Simulation summary

| Formula | Symmetry | System | Theory | Remark | Surface energy γ [J/m2] |
|---|---|---|---|---|---|
| Na4GaAl2Si3O12Cl (010) surface | Cc, #9 | - | r²SCAN | perhaps lowered by a distortion | 1.43 |
| VFe2AlB4 (103) surface | Pmmm, #47 | - | r²SCAN | - | 2.27 |
| HfTa3C2 | P3m1 | (01-13) surface | r²SCAN | - | 2.59 |
| half-Heusler MgAuSn (111) surface | F-43m, #216 | - | r²SCAN | - | 0.85 |
| ordered Hf0.75Zr0.25O2 (110) surface | P2, #3 | - | r²SCAN | - | 1.62 |
| Mg3Ag4 (105) surface | I4/mmm, #139 | - | r²SCAN | - | 1.00 |
| Cd3BeTe4 | I-42m | (103) surface | r²SCAN+rVV10 | - | 0.55 |
| Hg2ZnS3 (100) surface | Imm2, #44 | - | r²SCAN+rVV10 | - | 0.43 |
| In4S (101) surface | I4/m, #87 | - | r²SCAN+rVV10 | perhaps lowered by a distortion | 0.42 |
| YCu4Si2 (111) surface | P4_2/mnm, #136 | - | r²SCAN | - | 1.55 |
| r-TiAl2 (001) surface | - | - | r²SCAN | - | 1.72 |
| ZnIn4P4S | R3m | (10-11) surface | r²SCAN | - | 0.89 |
| Sr2La2O5 (130) surface | Cmcm, #63 | - | r²SCAN | - | 0.71 |
| LaAuO3 (100) surface | Pbcm, #57 | - | r²SCAN | - | 0.82 |
| LuZrGe4 (115) surface | Amm2, #38 | - | r²SCAN | - | 1.39 |
| Mg7Pd2Ga2 (11-1) surface | C2/m, #12 | - | r²SCAN | - | 0.90 |
| LiSc4Ge4 (121) surface | Pnma, #62 | - | r²SCAN | - | 1.21 |
| Ti4Co3 (11-20) surface | R-3, #148 | - | r²SCAN | - | 2.32 |
| CdAl4As4Se | R3m | (11-23) surface | r²SCAN+rVV10 | may be polar | 0.97 |
| V2SnC MAX phase | P63/mmc | (10-11) surface | r²SCAN | - | 1.65 |
| YAlC | Cmcm | (011) surface | r²SCAN | - | 1.39 |
| Fe3Si (331) surface | Fm-3m, #225 | - | r²SCAN | - | 2.30 |
| AuCu3-type YPt3 (211) surface | - | - | r²SCAN | - | 1.89 |
| NiNb2O6 (100) surface | P4_2/mnm, #136 | - | r²SCAN+U | - | 1.09 |